OH-terminated α-cristobalite SiO2(101) bearing 4.9 single Si–OH groups per square nanometer, O atom (in C2H6AlO3; bonded to H and O; donating an H bond to O) of the adsorbed product of the step O-AlMe2* + O3 → O-AlMe(CH2-OOOH)* (earlier: AlMe3 monomer binds at O-H and loses Me as CH4), coverage = 0.61/nm2 by r²SCAN ΔSCF on r²SCAN+rVV10 geometries (remark: not checked against measurements; the product may have lower forms; less sure, as electrons probably drifted into a level that the hole pulls down) -> O 1s core-level shift with respect to O bound to another O in gaseous O3 -2.76 eV, O 1s binding-energy shift due to final-state effects (relative to O bonded to O in O3 gas) -1.45 eV
alpha-GaN, substitutional Cu on the Ga site, charge +1, spin 3/2, about C3v symmetry, nucleus: Ga with 4 N at 1.94 to 1.96 Å, 6.37 Å from the atom with the most spin, mean of 6 alike by PBEsol on HSE06 geometries (remark: the isotropic part lacks core polarization) -> ⁶⁹Ga isotropic hyperfine coupling -2.40 MHz, b(⁶⁹Ga) (axial hf term, A∥ = a + 2b) 0.38 MHz
one gold atom on free-standing monolayer 1H-MoSe2 with one molybdenum vacancy by RPBE on r²SCAN+rVV10 geometries (remark: the same calculation in r2SCAN+rVV10 missed its lab check) -> E_b at the lowest-energy site, relative to the free atom (positive = bound) 2.59 eV, saddle-point energy for passing through, measured from the free-atom limit -2.58 eV, energy at the most stable site relative to an adatom on the pristine sheet -2.26 eV, energy relative to an adatom on the pristine sheet at the transition state for passing through -2.25 eV
t-Hf0.75Zr0.25O2 (P42/nmc), σ = 0, single SQS configuration, Hf24Zr8O64 by r²SCAN+rVV10 -> volumetric mass density 9.462 g/cm³, effective polar-mode frequency 162 cm^-1
adsorbate-free Mo (110) facet, N atom (bonded to 2 C, and to 2 Mo of the surface) of intact adsorbed imidazole, coverage = 0.89/nm2 by r²SCAN ΔSCF on r²SCAN+rVV10 geometries (remark: not checked against measurements) -> core-level N 1s binding-energy shift (relative to N bonded to 2 C in gaseous imidazole, after adding the adsorbate-free surface's work function) -1.29 eV, initial-state part of the N 1s shift (relative to N bonded to 2 C in gaseous imidazole, after adding the adsorbate-free surface's work function) 2.45 eV, final-state (screening) part of the N 1s shift (relative to N bonded to 2 C in gaseous imidazole, after adding the adsorbate-free surface's work function) -3.74 eV
bare β-Si3N4(0001), band of the N-C stretch of CH3 bonded to N (mixed with the C-C stretch of CH3 bonded to C; skeletal bend at Si bonded to four N; the lower in wavenumber of 2 such; one mode per cell) at the reacting site after the step Hf(NEtMe)4 → Hf(NEtMe)3* + NEtMe*, 1.5 nm² cell by DFT-PBEsol (remark: the product may have lower forms) -> mean length of the bonds involved in the stretch 1.487 Å
non-crystalline Hf2Si2O5N2, reaction Si-N + NH3 → Si-NH2 + H-N of one molecule with one Si-N bond, at one 1.69 Å bond picked as typical, with the attacked Si bonded to 2 O and 2 N, and the leaving N to 3 Si at angles of 120° and 151° to the bond, in the product by r²SCAN+rVV10 (remark: a learned potential made the glass; other bonds change too; the attacked bond doesn't fully break) -> attacked-Si Bader charge 3.17 e, leaving N Bader charge -2.02 e, partial charge (Bader) on the molecule's N -1.72 e, Bader charge on the transferred H atom 0.44 e
bixbyite In2O3 [Ia-3], Ga on In's site next to N on O's site, charge -1, on the In site with 6 O at 2.18 Å, atom: Ga with 1 N at 1.98 Å and 5 O at 2.09 to 2.11 Å, part of the defect by r²SCAN ΔSCF (remark: such values missed their lab check, which had only other elements) -> ΔE_B(Ga 2p) relative to Ga_In (q = 0) -0.68 eV, initial-state term of ΔE_B(Ga 2p) (reference: Ga on the In site, defect charge 0) -0.55 eV, final-state component of the Ga 2p CLS (vs. Ga_In with q = 0) -0.13 eV
an adlayer of NH2 on Si-terminated IrSi(011) (axes b < a < c), 1.57 nm² cell by optB88-vdW//rev-vdW-DF2 (remark: not checked against measurements; the surface itself rearranges; may be far too high, as forms that rebuild the surface were set aside) -> average formation energy per adsorbate at a coverage of 14.6 nm⁻², relative to gas-phase NH3 and H2 -0.05 eV
gas-phase BH2Br fragmenting into BHBr and atomic hydrogen by ωB97M-V//ωB97X-D3(BJ) (remark: not checked against measurements) -> bond dissociation energy D_0 4.49 eV
gaseous NbI4, partial pressure 10 Pa in 100 Pa of N2 by unimolecular rate theory on r²SCAN-D4//PBE0-D3(BJ) (remark: the same calculation in ωB97M-V missed its lab check on main-group rates) -> common logarithm of the upper bound to the total one-step unimolecular thermal decomposition rate in s⁻¹ at 100 °C -21.9, common logarithm of the upper bound to the total one-step unimolecular thermal decomposition rate in s⁻¹ at 200 °C -14.2, common logarithm of the upper bound to the total one-step unimolecular thermal decomposition rate in s⁻¹ at 300 °C -9.4, common logarithm of the upper bound to the total one-step unimolecular thermal decomposition rate in s⁻¹ at 400 °C -6.2, minimum possible temperature for the overall single-step unimolecular decomposition rate to reach 0.01 s⁻¹ 605 °C
gas-phase reaction SiMe3(CF3) → SiMe2(CF3) + Me by r²SCAN-D4//PBE0-D3(BJ) -> BDE_298 362.7 kJ mol⁻¹
(2×1) Si(100) with Br on every dimer atom, one each, etch step (*Si)SiBr3 → *SiBr + SiBr2(g) (SiBr2 leaving; once the site has reacted with 2 HBr), periodic surface cell, 1.18 nm² in area by transition-state theory on HSE06-D3(BJ)//r²SCAN+rVV10 with a CCSD(T) cluster correction (remark: r2SCAN+rVV10 missed its lab check on barriers; includes the strain of a crowded layer) -> log10 of the rate coefficient for barrier crossing in s⁻¹ at 25 °C -11.0, log10 of the rate coefficient for barrier crossing in s⁻¹ at 250 °C -0.5, log10 of the rate coefficient for barrier crossing in s⁻¹ at 600 °C 5.1
amorphous oxide of In and Zn in the atomic ratio 1:3, O atom (bonded to 4 Zn; to 1 In and 3 Zn without the defect; 3.88 Å from the defect) at an O vacancy (charge +2; the missing O was bonded to 1 In and 3 Zn; nearest metals Zn at 2.0 Å, Zn at 2.3 Å, In at 2.6 Å, Zn at 2.7 Å and Zn at 3.3 Å) by DFT-r2SCAN (remark: such values missed their lab check; a learned potential made the glass) -> ¹⁷O quadrupolar coupling constant C_Q -3.04 MHz, EFG tensor asymmetry 0.33
amorphous indium gallium zinc oxide with an atomic ratio of In:Ga:Zn = 2:3:1, In atom (with a share of the trapped electrons; neighbours O at 2.08, 2.15 and 2.20 Å; nearest metal Ga at 2.75 Å; 1.77 Å from the defect) at an O vacancy (charge 0; the missing O was bonded to 1 In and 3 Ga; nearest metals In at 1.8 Å, Ga at 2.0 Å, Ga at 2.3 Å, Ga at 2.3 Å and Zn at 3.5 Å) by r²SCAN ΔSCF (remark: not checked against measurements; a learned potential made the glass) -> In 3d core-level binding energy shift relative to the In average in the defect-free film -0.92 eV
rhombohedral TaHgS2 [No. 166], r²SCAN geometry by PBEsol + Boltzmann transport with a constant mean free path (remark: the same calculation in r2SCAN missed its lab check; without dispersion, so weakly bound layers or chains may lie too far apart; the lattice has imaginary phonons at 295 K in one or more functionals; so anisotropic that a polycrystal's value can lie far from the mean) -> Hall carrier concentration n_H at 295 K (from the magnitude of the mean R_H) 3.14 ×10²² cm⁻³, ratio of Hall mobility to mean free path (in nm) at 295 K 1.01 cm²/Vs
+2 charge state of the peroxide created when holes self-trap in amorphous 1:1:2 In-Ga-Zn oxide, in a few-Å radius around an O site at the VB edge, original nearest neighbors Zn 1.82 Å, Zn 1.91 Å, In 2.14 Å by DD-PBE0 (remark: a learned potential made the glass; not checked against measurements, and a related check on crystals missed; a single hole may be bound too weakly; one site in one model; its electronic state is unsure) -> effective two-electron correlation energy (U_eff) -1.29 eV
clean monoclinic HfO2(-111) surface, O atom (bonded to Mo, and to Hf of the surface) of intact adsorbed MoO2Cl2, coverage = 0.76/nm2 by PBEsol ΔSCF on r²SCAN+rVV10 geometries (remark: not checked against measurements) -> E_B(O 1s) − E_B(O 1s, O bonded to Mo in MoO2Cl2 gas) -2.32 eV
gas-phase dissociation Hmmp → (CH3)2COH + CH2OMe, parent molecule: 1-methoxy-2-methyl-2-propanol by CCSD(T)//ωB97X-D3(BJ) (remark: not checked against measurements) -> bond dissociation energy D_0 3.61 eV
Ni–Ni pair (neutral atoms, isolated), lowest-energy state found, with respect to the isolated atoms by scalar-relativistic MP2 (remark: not checked against measurements; less sure, as one determinant describes the pair poorly; far from CCSD(T), as second order isn't enough) -> interaction energy ΔE_int at 1.6 Å -0.861 eV
gas-phase reaction SbCl3(NH2Me) → SbCl3 + MeNH2 by a collision-limit estimate on PBE0-D3(BJ) (remark: not checked against measurements) -> common logarithm of an upper bound on the high-pressure-limit rate constant in s⁻¹ at 200 °C 11.5, common logarithm of an upper bound on the high-pressure-limit rate constant in s⁻¹ at 300 °C 12.5
Ru(CO)4 on O-precovered Ru(0001) (7.9 O/nm²), slab area 1.02 × 10⁻¹⁴ cm² per cell by RPBE//rev-vdW-DF2 (remark: the same calculation in rev-vdW-DF2 missed its lab check on clean surfaces; an adsorbed state may be short-lived; it may split as it lands) -> coverage-induced change in adsorption energy from the clean surface (positive if weaker) 1.23 eV
cubic ZrN [No. 225], Ta solute, Δμ_i ≤ 0 and vacancy E_f ≥ 0 as the only bounds on the rich limits, no limits from other compounds by PBEsol on r²SCAN geometries (remark: not checked against measurements) -> Zr-rich equilibrium activation enthalpy of interstitial diffusion, with its most stable site as the zero of energy 10.69 eV, N-rich equilibrium activation enthalpy of interstitial diffusion, with its most stable site as the zero of energy 13.66 eV
MoO2Cl2-reacted AlN(0001) (N-H* → N-MoO2Cl*, HCl byproduct) with an initial termination of NH2 on 3/4 and NH3 on 1/4 of the top Al sites, reaction MoO2Cl* + H2 → MoHO2* + HCl, surface cell area 1.00 nm², p = 10 Pa by transition-state theory on optB88-vdW//r²SCAN+rVV10 (remark: not checked against measurements; the adsorbed by-product has given its proton to another atom; the polar slab has an unscreened field; the precursor's own reaction is doubtful; the reference surface relaxed to a lower form) -> lg(r_net / s⁻¹) per site, competing pathways excluded, T = 150 °C -16.9, lg(r_net / s⁻¹) per site, competing pathways excluded, T = 250 °C -13.3, lg(r_net / s⁻¹) per site, competing pathways excluded, T = 350 °C -10.9, lg(r_net / s⁻¹) per site, competing pathways excluded, T = 450 °C -9.1